LiC in Fm3̄m, no. 225 by PBE (remark: doubtful: it includes the strain energy of another functional's geometry) → energy relative to the Immm structure 1982 meV/atom